DFT results

K2NiF4-type Sr2VO4, -1.5% (001) biaxial strain by DFT-PBEsol → net magnetization 0.12 μB per atom
trigonal Tl2CrF6 (No. 164) by DFT-r2SCAN → spin polarisation in the vicinity of the Fermi level 100 %, max. atomic spin moment m_s 1.874 μ_B
Eu2MgZnAl6 (C222), +3% biaxial strain in the (100) plane by DFT-PBEsol → distance from Zn to its farthest first-shell neighbor 2.629 angstrom, out-of-plane strain ε_⊥ for the (100) orientation -1.353 %
AgAuGa2Se4 (I-4), +2.25% uniaxial strain along [100], other dimensions held by DFT-HSE06 → calculated minimum direct band gap 0.750 eV, E(ε) − E(0) 2.872 meV atom⁻¹, σ_uniaxial (tensile > 0) 1.727 GPa